DFT results

Within DFT-PBEsol, P-for-Si substitution at the (011) twin interface in MnP-type NiSi (area per solute atom of 0.66 nm²) (remark: not checked against measurements) is found to have a segregation energy at the most stable site, relative to a substitutional site in bulk NiSi (negative = favorable segregation) of -0.10 eV.